Simulation summary

PBEsol gives RuBa2NaO6 (Fm-3m) a bulk modulus of 93 GPa.
rVV10 predicts that Sc3CF3 (R-3) has a bulk modulus of 72 GPa.